Simulation summary

Q: What does HSE06 hybrid DFT give for GaHgCdCuTe₄ in I4̄?
A: The theoretical band gap is 0.91 eV.

Task: estimate the HSE06 hybrid DFT result for Rb₂SCl₄Br₂ in I4/mmm.
Answer: m_e* 0.54 m₀